First-principles data

| compound | symmetry | case | method | remark | result |
|---|---|---|---|---|---|
| OH-terminated amorphous Al2O3 (restructured, HF uptake of 3.6 molecules nm⁻²) | - | removal of one surface atom as AlF3(g), 1.11 nm² surface cell | RPBE//r²SCAN+rVV10 | not checked against measurements; a rebuilt layer, which a real surface needn't reach; an upper bound; one patch of a glass that a learned potential made | ΔE_removal at the most favorable site found, with any ligands drawn from the surface 4.03 eV |
| bare, unpassivated (110) RuAl | - | C atom (bonded to 3 H and C; one of 2 alike) of intact adsorbed HNEt2, coverage 1.00 × 10¹⁴ cm⁻² | RPBE ΔSCF on r²SCAN+rVV10 geometries | its lab check passed, but had no case like this | binding energy Eb of the carbon 1s level with respect to the Fermi energy after calibration to one experimental line 284.93 eV |
| yttrium sulfide Y5S7 | C2/m, #12 | crystal structure from r²SCAN, cell edges b, c, a in order of increasing length | LAK + Boltzmann transport with a constant relaxation time | the same calculation in r2SCAN missed its lab check on Hall coefficients for a constant mean free path; a component's sign depends on the scattering that is assumed; so anisotropic that a polycrystal's value can lie far from the mean | direction-averaged initial slope dρ_H/dB of the ordinary Hall resistivity at 295 K (negative if electron-like) -11.8 ×10⁻¹⁰ m³/C |
| [Ti(OH)4(H2O)2](aq) + C6H13NO4 ⇌ [Ti(C6H11NO4)(OH)2](aq) + 4 H2O | - | ligand, in any protonation state: bicinate | PBE0-D3(BJ)/SMD//B3LYP-D4 with no outer waters | not checked against measurements, and ωB97M-V/SMD's mean absolute error on binding constants is 8.1 log units | decadic logarithm of Keq at 25 °C 14.3 |
| TiO2 in the rutile structure with 4 Ta in place of Ti and 1 vacant Ti site for every 16 formula units | - | lowest-energy arrangement identified, zero stress, space group F222, ideal rutile cell setting with a ≤ b | r²SCAN+rVV10 | not checked against measurements; the rutile cell can't hold a distortion that may lower it; functionals disagree on whether it's polar; undoped rutile TiO2 comes out much too soft; includes local shifts around the defects | ionic contribution to the polarization based on formal charges 0.0 μC/cm2 |
| the reaction AlH(CH3)2F* → Al(CH3)2F* + H* on Al/Ir-terminated IrAl(110) | - | - | r²SCAN+rVV10//rev-vdW-DF2 | this method puts whole depositions too far uphill; a bond is so stretched that an adsorbate may be little more than its pieces | reaction energy at infinite separation of the adsorbed species -0.02 eV |
| Al(111) with one Al atom 2.4 Å below the surface replaced by F | - | structural relaxation displaces fluorine from the site | r²SCAN+rVV10 on rescaled rev-vdW-DF2 geometries | the same calculation in rev-vdW-DF2 missed its lab check on pure metals; metastable, as the impurity lies lower away from the site | E_f(F_Al) vs. HF(g) − 0.5 H2(g) and solid Al 0.10 eV; segregation energy relative to the equivalent site 4.7 Å below the surface (negative if this site is favored) -0.18 eV |
| amorphous Ga2O3 | - | H atom (nearest O at 1.005 and 2.96 Å; its O has Ga at 1.89 Å (which has 4 O), Ga at 2.05 Å (5 O)) at interstitial H (charge 0; as a hydroxyl; nearest metals Ga at 2.1 Å, Ga at 2.4 Å, Ga at 2.6 Å, Ga at 2.9 Å and Ga at 3.4 Å) | r2SCAN | a learned potential made the glass; this form is never the stable one in HSE06 | s-orbital spin population in the atom's PAW sphere 0.000 electrons |
| homogeneous gas reaction in which Pt(PF3)3 oxidatively adds H2 to afford PtH2(PF3)3 | - | - | PBE0-D3(BJ)//ωB97X-D3(BJ) | the same calculation in ωB97M-V missed its lab check on transition metals' reaction enthalpies; the path may end in a higher isomer of the product | enthalpy of reaction at 298 K -16.7 kJ mol⁻¹ |
| amorphous In-Ga-Zn oxide (In:Ga:Zn = 1:1:2) | - | Ga atom (bonded to 4 O at 1.82 to 1.95 Å), defect-free, quenched sample 1 | r²SCAN with semicore states | such values missed their lab check; a learned potential made the glass | NQCC C_Q for Ga-71 -23.1 MHz |
| germanium (Ge) | Fd-3m, #227 | slip by 1/6[11-2] on the (111) plane, glide set, εzz = −3% with z normal to the slip plane, energies as enthalpies at the resulting constant σzz | HSE06 on r²SCAN geometries | not checked against measurements | unstable stacking fault energy γ_usf with relaxation only normal to the slip plane 1885 mJ/m²; generalized stacking fault energy (GSFE) at the end of the slip path, relaxed only normal to the fault plane 81.8 mJ/m² |
| otherwise clean Si(001)-(2×1) surface | - | reaction SiH2Cl* → SiH2* + Cl* (decomposition of an adsorbed fragment; the group's Cl moves to a surface Si atom that is two bonds from its site, and its Si atom bonds to a surface Si atom that is bonded to its site) at neighbouring atoms of two dimers in one row (Si-SiH2Cl and Si-Cl), 2.36 nm² surface cell | transition-state theory on rev-vdW-DF2//r²SCAN+rVV10 | r2SCAN+rVV10 missed its lab check on barriers; a spin crossing wasn't calculated; its electronic state is in doubt | log10 of the rate constant in s⁻¹ at 400 °C 8.1; log10 of the rate constant in s⁻¹ at 600 °C 9.0; log10 of the rate constant in s⁻¹ at 800 °C 9.6; log10 of the rate constant in s⁻¹ at 1000 °C 10.0 |
| Si(001)-(2×1) with spectator H adatoms and a single Sn atom buried directly below the reaction site | - | reaction Cl* + H* → HCl(g) (recombinative desorption) at the two atoms of one dimer (Si-Cl and Si-H), 2.36 nm² surface cell | rev-vdW-DF2//r²SCAN+rVV10 | not checked against measurements | reaction energy to the separated products 2.71 eV |
| solid Ir(C8H8)(C5H5) (C8H8 has SMILES C1=CC=CC=CC=C1) | - | molecular crystal, SG P21/c, 4 f.u./primitive cell, hypothetical packing modeled on the Co analog | rev-vdW-DF2 | this method missed its lab check on differences between like compounds; this functional's sublimation energies depend on the pseudopotentials | sublimation energy at 0 K without ZPE 101.1 kJ mol⁻¹; latent heat of sublimation at 298 K, estimated by subtracting 2RT from the static energy 96.2 kJ mol⁻¹; cohesive energy of the crystal relative to unrelaxed molecules 101.9 kJ mol⁻¹; ΔE_intra (crystal conformation → relaxed gas-phase conformation) -0.8 kJ mol⁻¹ |
| gas-phase dissociative electron attachment e⁻ + GaH2(OSiMe3) → GaH2 + OSiMe3⁻ | - | - | r²SCAN-D4//ωB97X-D3(BJ) | not checked against measurements | thermochemical threshold at 0 K 1.78 eV |
| amorphous In2O3 | - | O atom (bonded to 3 In; 2.83 Å from the defect) (the lower in coupling of 2 such) at interstitial H (charge +1; as a hydroxyl; nearest metals In at 2.7 Å, In at 2.8 Å, In at 3.1 Å, In at 3.2 Å and In at 3.2 Å) | LAK on r²SCAN geometries | such values missed their lab check; a learned potential made the glass; includes a lasting rearrangement of the glass; the sign means little, as η is near 1 | ¹⁷O quadrupole coupling C_Q (eQV_zz/h) 4.91 MHz |
| amorphous In-Ga-Zn-O (In:Ga:Zn = 4:2:3) | - | O atom (bonded to 1 In and 2 Zn; 2.61 Å from the defect) at interstitial H (charge -1; as H on metal; nearest metals Zn at 1.7 Å, In at 2.0 Å, Zn at 2.4 Å, Ga at 3.2 Å and In at 3.2 Å) | LAK on r²SCAN geometries | such values missed their lab check; a learned potential made the glass; usually not the lowest form at this charge | ¹⁷O quadrupole coupling C_Q (eQV_zz/h) 3.61 MHz |
| InAs (space group F-43m) doped with 2.8×10²⁰ cm⁻³ Bi occupying 1.56% of the As sublattice | - | without spin-orbit coupling, r2SCAN+rVV10 cell size and shape kept as before doping, periodically spaced neutral dopants | TASK on r²SCAN geometries | the same calculation in HSE06 missed its lab check | calculated dopant-induced band-gap change ΔEg between host-derived band edges -0.035 eV |
| gas-phase reaction GeH2Me2 → GeH2Me + Me | - | - | a collision-limit estimate on CCSD(T)//PBE0-D3(BJ) | not checked against measurements | upper limit of log10 k∞ (k∞ in s⁻¹) at 200 °C -17.9; upper limit of log10 k∞ (k∞ in s⁻¹) at 300 °C -11.6; upper limit of log10 k∞ (k∞ in s⁻¹) at 400 °C -7.1 |
| AlN(0001), with NH2 on three in four of the top Al atoms and NH3 on the rest | - | tricarbonyl(1,3-cyclohexadiene)ruthenium adsorbed, 1.00 nm² cell | transition-state theory on ωB97M-V//r²SCAN+rVV10 | not checked against measurements; the polar slab has an unscreened field | activation energy of non-dissociative desorption at 250 °C (Arrhenius) 0.58 eV; log10 of the rate constant for non-dissociative desorption in s⁻¹ at 150 °C 10.9; log10 of the rate constant for non-dissociative desorption in s⁻¹ at 250 °C 12.2; log10 of the rate constant for non-dissociative desorption in s⁻¹ at 350 °C 13.1 |
| TaFeP | Pnma | r2SCAN structure, axes b < a < c | r²SCAN + SOC + Boltzmann transport with a constant mean free path | the same calculation in r2SCAN missed its lab check | single-band carrier concentration at 295 K from the absolute value of the mean RH 2.02 ×10²² cm⁻³; μ_Hall/ℓ (T = 295 K, MFP ℓ in nm) 0.771 cm² V⁻¹ s⁻¹ |
| reaction of H3PO4 with Ga(OH)2(H2O)–NHGa(OH)2(H2O) (model compound for GaN) that cleaves the Ga–N linkage in aqueous solution | - | 1 M etchant, 3 more waters treated explicitly, bond from the metal to the incoming group forms first | ωB97M-V/C-PCM//B3LYP-D4 | this method missed its lab check; the change with temperature is unreliable; the metal has fewer neighbors than in many solids, so may react far more easily than its film; the metal may hold too few waters; ωB97M-V's barriers on metals are below measured ones; forms with a further bridge, which can be much lower, were left out | log10 of the per-bond transition state theory rate in s⁻¹ at 80 °C in 1 M etchant 1.7; log10 of the per-bond transition state theory rate in s⁻¹ at 160 °C in 1 M etchant 3.8 |
| [Cu(OH)4]⁻ dissolved in water | - | singlet, square-planar structure | B3LYP-D4/C-PCM with no outer waters | - | highest normal-mode frequency (harmonic) 3782 cm⁻¹ |
| reaction Ni(PF3)4(g) + SiH3CH3(g) → NiSi(s) + 4 PF3(g) + H2(g) + CH4(g) | - | - | rev-vdW-DF2 | this method missed its lab check, putting depositions too far uphill | electronic contribution to the reaction energy 0.45 eV; Gibbs free energy change at 200 °C for gaseous reactants and products each at 1 bar -2.47 eV; Gibbs free energy change at 300 °C for gaseous reactants and products each at 1 bar -3.03 eV; Gibbs free energy change at 400 °C for gaseous reactants and products each at 1 bar -3.58 eV |